Crystal & Space group & Case & Method & Remark & Result \\
\hline
zircon-type HfSiO$_4$ & - & Ti$_{\mathrm{Hf}}$–Al$_{\mathrm{Si}}$ complex, charge +1, spin 1, about C1 symmetry, nucleus: O with 1 Si at 1.65 Å, 1 Hf at 2.18 Å and 1 Ti at 2.29 Å, 4.03 Å from the atom with the most spin & PBEsol on HSE06 geometries & the sign means little, as η is near 1 & ¹⁷O NQCC 3.54 MHz \\
HfZrO4 & Pc & F on O's site next to Mg on Hf's site, polar orthorhombic phase, Hf and Zr in alternate (001) planes, charge 0, spin 1/2, on the O site with 1 Hf and 2 Zr at a mean 2.11 Å, about C1 symmetry, nucleus: O with 1 Mg at 2.10 Å, 1 Hf at 2.26 Å and 1 Zr at 2.27 Å, with the most spin & r2SCAN on HSE06 geometries & this charge is never the stable one & ¹⁷O NQCC -13.0 MHz; spin-up minus spin-down electron count in the atom's Voronoi cell 0.768 electrons \\
alpha-Al$_2$O$_3$ & - & Ca$_{\mathrm{Al}}$–C$_{\mathrm{O}}$ complex, charge 0, spin 1/2, about C1 symmetry, nucleus: O with 1 C at 1.51 Å and 3 Al at 1.86 to 2.20 Å, 1.51 Å from the atom with the most spin & r2SCAN on HSE06 geometries & this charge is never the stable one & ¹⁷O NQCC -9.07 MHz; spin-up minus spin-down electron count in the atom's Voronoi cell 0.056 electrons \\
cubic Y$_2$O$_3$ & - & v$_{\mathrm{O}}$–Al$_{\mathrm{Y}}$ complex, charge +1, spin 1/2, on the Y site with 6 O at a mean 2.28 Å, about C1 symmetry, nucleus: O with 4 Y at 2.21 to 2.35 Å, 2.21 Å from the atom with the most spin & r2SCAN on HSE06 geometries & the sign means little, as η is near 1 & ¹⁷O NQCC 0.82 MHz \\
low quartz (SiO$_2$) & - & Cu$_{\mathrm{i}}$–Mg$_{\mathrm{Si}}$ complex, charge +2, spin 3/2, about C1 symmetry, nucleus: O with 1 Si at 1.62 Å, 1 Mg at 1.91 Å and 1 Cu at 1.92 Å, 3.24 Å from the atom with the most spin & PBEsol on HSE06 geometries & the sign means little, as η is near 1 & ¹⁷O NQCC -4.61 MHz \\
monoclinic HfO$_2$ & - & v$_{\mathrm{Hf}}$–W$_{\mathrm{Hf}}$ complex, charge -3, spin 1/2, about C1 symmetry, nucleus: O with 1 W at 1.85 Å and 1 Hf at 2.01 Å, 1.85 Å from the atom with the most spin & PBEsol on HSE06 geometries & the sign means little, as η is near 1 & ¹⁷O NQCC 2.27 MHz \\
monoclinic ZrO$_2$ & - & H$_{\mathrm{i}}$–Sc$_{\mathrm{Zr}}$ complex, charge -1, spin 1/2, about C1 symmetry, nucleus: O with 4 Zr at 2.14 to 2.29 Å, 2.21 Å from the atom with the most spin & r2SCAN on HSE06 geometries & this charge is never the stable one & ¹⁷O NQCC -0.48 MHz; spin-up minus spin-down electron count in the atom's Voronoi cell 0.060 electrons \\
O4 Si1 Zr1 & No. 141 & H$_{\mathrm{i}}$–P$_{\mathrm{Si}}$ complex, charge -1, spin 1/2, about C1 symmetry, nucleus: O with 1 Si at 1.61 Å and 2 Zr at 2.20 to 2.22 Å, 2.22 Å from the atom with the most spin & DD-PBE0 on HSE06 geometries & this charge is never the stable one; the sign means little, as η is near 1 & ¹⁷O NQCC 2.69 MHz \\